First-principles data

MgHf$_2$ (I4/mmm, tetragonal) | r2SCAN | CIE 1976 lightness 80 | CIELAB a* (+ red, − green) -1 | b* (CIELAB color) 3 | C* (CIELAB color) 3
Ti4VB6 (Cmmm) | r2SCAN | CIE 1976 lightness 74 | CIELAB a* (+ red, − green) 3 | b* (CIELAB color) 3 | C* (CIELAB color) 4
YHfPt$_4$Si$_2$ (Amm2, orthorhombic) | r2SCAN | CIE 1976 lightness 75 | CIELAB a* (+ red, − green) -2 | b* (CIELAB color) -1 | C* (CIELAB color) 2
La$_8$CoIr$_2$ (C2/m, monoclinic) | r2SCAN | CIE 1976 lightness 81 | CIELAB a* (+ red, − green) 0.00 | b* (CIELAB color) 8 | C* (CIELAB color) 8
Hf$_2$TiCu (P4/mmm, tetragonal) | r2SCAN | CIE 1976 lightness 83 | CIELAB a* (+ red, − green) 1 | b* (CIELAB color) 10 | C* (CIELAB color) 10
TbPd₂Ge₂ (I4/mmm) | r2SCAN | CIE 1976 lightness 73 | CIELAB a* (+ red, − green) 7 | b* (CIELAB color) 8 | C* (CIELAB color) 11
VCrNiPt (Pmmm, orthorhombic) | r2SCAN | CIE 1976 lightness 82 | CIELAB a* (+ red, − green) 0.00 | b* (CIELAB color) -1 | C* (CIELAB color) 1
Cr$_3$Fe$_2$Si$_2$ (R3m, rhombohedral) | r2SCAN | CIE 1976 lightness 80 | CIELAB a* (+ red, − green) 0.00 | b* (CIELAB color) 1 | C* (CIELAB color) 1
Fr$_3$Sb (P6$_3$/mmc, hexagonal) | r2SCAN+rVV10 | CIE 1976 lightness 63 | CIELAB a* (+ red, − green) -4 | b* (CIELAB color) -2 | C* (CIELAB color) 5
ScFe$_6$Ga$_6$ (Immm, orthorhombic) | r2SCAN | CIE 1976 lightness 78 | CIELAB a* (+ red, − green) 1 | b* (CIELAB color) 6 | C* (CIELAB color) 6
Cu$_2$Zn$_2$Ga (C2/m, monoclinic) | r2SCAN | CIE 1976 lightness 89 | CIELAB a* (+ red, − green) 0.00 | b* (CIELAB color) 2 | C* (CIELAB color) 2
ThTcAl (Pnma, orthorhombic) | r2SCAN | CIE 1976 lightness 79 | CIELAB a* (+ red, − green) 0.00 | b* (CIELAB color) -3 | C* (CIELAB color) 3